Calculated properties

At the LDA level, Mg2CdHg2S2Te3 (Cm) shows an electron effective mass of 0.07 m₀.
According to LDA, an isolated sheet of WMoTe4 (Pmn2_1) (1-layer) has a DOS at EF of 0.197 states/eV per atom.